We ran r²SCAN+SOC on the (001) surface plane of cubic BaPdIn (P213) (slab thickness = 10.7 Å) and found that its DOS within ~0.2 eV of E_F is 0.605 states/eV per atom. When the (100) surface plane of orthorhombic Sn3Si6C (Imm2) (slab thickness = 7.8 Å) is calculated with r2SCAN meta-GGA, the DOS within ~0.2 eV of E_F is 0.166 states/eV per atom. We ran vdW-DF3-opt2 on Nb2W2Mo (Fmm2) and found that its DOS within ~0.2 eV of E_F is 0.549 states/eV per atom. When the (100) surface plane of orthorhombic ZrCuGa (Pnma) (slab thickness = 9.7 Å) is calculated with r²SCAN+SOC, the DOS within ~0.2 eV of E_F is 0.863 states/eV per atom. We ran HSE06 hybrid DFT on the (100) surface plane of tetragonal Sc4GeS3 (I4/mmm) (slab thickness = 7.8 Å) (remark: doubtful) and found that its DOS within ~0.2 eV of E_F is 0.273 states/eV per atom. We ran r2SCAN meta-GGA on the (100) surface plane of orthorhombic TaMoSi (Pnma) (slab thickness = 3.4 Å) (remark: doubtful) and found that its DOS within ~0.2 eV of E_F is 0.738 states/eV per atom. We ran optB88-vdW on a nanosheet of tetragonal Ni5AsTe2 (I4/mmm) (3 layers thick) and found that its DOS within ~0.2 eV of E_F is 0.754 states/eV per atom. We ran mBEEF on tetragonal TiFe3Al2 (P4/mmm) and found that its DOS within ~0.2 eV of E_F is 0.473 states/eV per atom, its spin polarisation of the electronic states near the Fermi level is -52.81 % and its maximum spin magnetic moment on a single atom is 1.300 μB. We ran mBEEF on the (001) surface of Hf6Fe5Ni (Immm) (6.6 Å film) and found that its DOS within ~0.2 eV of E_F is 0.815 states/eV per atom, its spin polarisation of the electronic states near the Fermi level is -39.26 % and its maximum spin magnetic moment on a single atom is 1.745 μB. We ran BEEF-vdW on the (100) surface plane of monoclinic FePd6Zn5 (C2/m) (slab thickness = 13.0 Å) and found that its DOS within ~0.2 eV of E_F is 0.437 states/eV per atom, its spin polarisation of the electronic states near the Fermi level is -37.70 % and its maximum spin magnetic moment on a single atom is 3.084 μB. We ran rMS-RPBEl on the (110) surface plane of orthorhombic PtAg2Cu3 (Pmmm) (slab thickness = 4.4 Å) (remark: doubtful) and found that its DOS within ~0.2 eV of E_F is 0.343 states/eV per atom. We ran DFT (PBEsol) on the (110) surface of MnFe2Ge (F-43m) (6.0 Å film) and found that its DOS within ~0.2 eV of E_F is 0.888 states/eV per atom, its spin polarisation of the electronic states near the Fermi level is -13.90 % and its maximum spin magnetic moment on a single atom is 3.072 μB.